(010) orthorhombic Ag₂GeS₂Te surface (space group Imm2, no. 44), 11.9 Å slab
functional: HISS
VBM depth below vacuum: 5.8 eV

EuCrO3 (space group Pnma), (100) surface, 8.1 Å film
functional: hybrid DFT (HSE06)
remark: not the ground state
VBM depth below vacuum: 5.7 eV

rhenium ditelluride (ReTe₂), neutral tellurium monovacancy (V(Te)) (site 1 of 4) in a sheet, 36-atom supercell
functional: DFT-PBEsol
remark: doubtful
VBM depth below vacuum: 4.4 eV

(110) cubic KBaSb surface (space group F-43m, no. 216), 8.6 Å slab
functional: DFT (LDA)
VBM depth below vacuum: 3.2 eV

ZnTe (space group P42/mnm), (100) surface, 11.1 Å film
functional: DFT-PBEsol
VBM depth below vacuum: 5.3 eV
measured: ZnTe (F-43m): ionisation energy 5.79 eV

(11-20) rhombohedral ZnInPS surface (space group R3m, no. 160), 16.0 Å slab
functional: r2SCAN+D3(BJ)
VBM depth below vacuum: 5.6 eV

(010) monoclinic InGaAl₂P₂Sb₂ surface (space group Cm, no. 8), 4.1 Å slab
functional: HSE06@PBE
VBM depth below vacuum: 5.7 eV

tetragonal lithium hexafluorogermanate (Li₂GeF₆) (space group P4₂/mnm, no. 136), (001)-oriented surface, 8.8 Å slab
functional: r2SCAN+rVV10
VBM depth below vacuum: 8.8 eV

(101) tetragonal ScTe₄ surface (space group P4/mcc, no. 124), 9.7 Å slab
functional: WC
VBM depth below vacuum: 5.1 eV

RaSr2S3 (space group P-3m1), (10-10) surface, 11.3 Å film
functional: HISS
VBM depth below vacuum: 4.1 eV

(010) monoclinic Ag₂HgGeSSe₃ surface (space group Cm, no. 8), 4.1 Å slab
functional: DFT (r2SCAN)
VBM depth below vacuum: 6.0 eV

Sn2Ge3Se4Te (space group Cm), (010) surface, 6.1 Å film
functional: DFT (r2SCAN)
VBM depth below vacuum: 5.0 eV